Q: What does MEAM (force field) give for L10 FePd(110) (7.7-Å-thick slab)?
A: The γ$_{surf}$ is 2.06 J m-2.